First-principles data

formula, space group, case, theory, result, measured
GeMg2O6Ti, #146, -, GGA-PBEsol, lattice parameter a 5.017 angstrom; lattice constant c 13.76 angstrom; density ρ 4.402 g cm⁻³; average nearest-neighbor distance ⟨dNN⟩ 1.903 angstrom; shortest Ge–neighbor distance in the first coordination shell 1.853 angstrom; longest Ge bond length in the first coordination shell 1.993 angstrom, -
Ga5PAs4, R3m, -, r2SCAN meta-GGA, lattice parameter a 3.976 angstrom; lattice constant c 48.69 angstrom; density ρ 5.075 g cm⁻³; average nearest-neighbor distance ⟨dNN⟩ 2.423 angstrom; shortest Ga–neighbor distance in the first coordination shell 2.364 angstrom; longest Ga bond length in the first coordination shell 2.455 angstrom, -
Fe2BSb, P21, -, GGA-PBE, lattice parameter a 4.077 angstrom; b-axis length 5.023 angstrom; lattice constant c 5.466 angstrom; density ρ 7.270 g cm⁻³; average nearest-neighbor distance ⟨dNN⟩ 2.171 angstrom; β (conventional cell) 94.71 degrees, -
Se4TaW, #187, ε_biax = +3% in the (0001) plane, rev-vdW-DF2, lattice parameter a 3.477 angstrom; lattice constant c 12.83 angstrom; density ρ 8.413 g cm⁻³; average nearest-neighbor distance ⟨dNN⟩ 2.598 angstrom; shortest Se–neighbor distance in the first coordination shell 2.583 angstrom; longest Se bond length in the first coordination shell 2.613 angstrom, "unstrained W0.50Ta0.50Se2 (alloy, CdCl2 type, R-3m): density 8.999 g/cm³ (powder, X-ray density)"